compound, symmetry, system, method, remark, result
Sr₈RuIrO₁₂ (strontium ruthenium iridium oxide), #148, -, MVS, -, largest spin moment on one atom 2.028 μB
orthorhombic YAlO₃, -, "selenium replacing aluminum (Se_{Al}), 1 out of 8", BEEF-vdW, doubtful: it includes the strain energy of another functional's geometry, substitution energy 10.02 eV
Cd₄HgZnS₆ (cadmium mercury zinc sulfide), #156, "neutral lithium interstitial (Liᵢ), 36-atom simulation cell, with respect to the elemental phases", PBEsol+D3, doubtful: it includes the strain energy of another functional's geometry, defect formation energy -0.84 eV
Ir-Rh compound Ir₄Rh, #166, -, DFT (r2SCAN), -, lattice constant a 2.712 Å; lattice constant c 33.21 Å
BaCuSi (barium copper silicide), #129, "(100)-oriented surface, 10.4 Å thick", rVV10, doubtful: it includes the strain energy of another functional's geometry, surface energy 0.75 J/m2
HfPd2Au6, C2/m, "(100) surface, 11.7 Å film", DFT (PBEsol), -, surface energy 1.24 J/m2
(100) Ga₂STe₂ surface, #44, 6.2 Å thick, hybrid DFT (HSE06), -, electron affinity 3.78 eV
Ti3Ni5, P4/mmm, "(110) surface, 4.3 Å film", WC, -, density of states within about 0.2 eV of the Fermi level 0.936 states/eV per atom
Rb₂SrCaAs₂ (rubidium strontium calcium arsenide), #115, "antimony replacing arsenic (Sb_{As}), 1 out of 8", hybrid DFT (HSE06), -, theoretical widest gap near the Fermi level 1.733 eV; theoretical gap between filled and empty levels 1.733 eV
Pd₂PtGe₂ (palladium platinum germanide), #36, "(100)-oriented surface, 5.7 Å thick", HSEsol, doubtful: it includes the strain energy of another functional's geometry, surface energy 1.35 J/m2
Rh-Au-In compound RhAuIn₄, #123, "(101)-oriented surface, 11.1 Å thick", DFT (r2SCAN), -, density of states within about 0.2 eV of the Fermi level 0.495 states/eV per atom
Mn-Fe-Ni-Ga compound MnFeNiGa, #216, "cadmium replacing gallium (Cd_{Ga}), 1 out of 8", DFT (r2SCAN), -, lattice constant a 5.754 Å; mean distance from the doped site to its 8 nearest neighbours 2.579 Å; change in volume per atom 1.915 %
Fe-Co-Ni-Pt compound Fe₃Co₃NiPt, #12, -, DFT (PBEsol), -, energy of mixing from Fe3Co3Ni2 and Fe3Co3Pt2 in the Fmmm structure 16.46 meV/atom; Poisson's ratio (Hill average) 0.293; longitudinal speed of sound in a polycrystal 5.761 km/s; transverse speed of sound in a polycrystal 3.119 km/s; elastic Debye temperature 459.8 K
Y₄AsSe₃, #139, "sulfur replacing selenium (S_{Se}) (site 1 of 2), 1 out of 12", PET-OMat-S (machine-learned potential), -, substitution energy -0.39 eV
Hf-Co-Ga compound HfCo₂Ga, #123, -, DFT (PBEsol), "doubtful: the average over energy may be far from the value at the Fermi level itself, and can even change the other way", density of states within about 0.4 eV of the Fermi level 0.730 states/eV per atom
YbCd₂Sb₂ (ytterbium cadmium antimonide), #164, "neutral missing ytterbium atom (v_{Yb}), 30-atom simulation cell, with respect to the elemental phases", PET-OMat-S (machine-learned potential), doubtful: it relaxed to a cell whose proportions differ from the given one's by over 8%, defect formation energy 0.73 eV